Calculated properties

(100)-oriented ordered PtGe0.5Si0.5 surface (Pmma), 5.0 Å film by GGA-PBE -> nearest-neighbor distance averaged over all atoms 2.464 Å, geometric slab thickness excluding atomic radii 2.604 Å, shortest interatomic distance d_min 2.446 Å